Within r²SCAN, the (001) facet of vanadium dioxide(R) (5.6 Å thick film) is found to have an average nearest-neighbor distance ⟨d$_{NN}$⟩ of 1.777 angstrom, a z$_{max}$ − z$_{min}$ of the slab's atomic positions of 4.406 angstrom and a minimum distance between any two atoms of 1.753 angstrom. The (110) surface of Sc3ZnN (space group Cmcm) (6.3 Å film) was studied in r²SCAN, where its average nearest-neighbor distance ⟨d$_{NN}$⟩ equals 2.226 angstrom, its z$_{max}$ − z$_{min}$ of the slab's atomic positions equals 5.298 angstrom and its minimum distance between any two atoms equals 2.073 angstrom.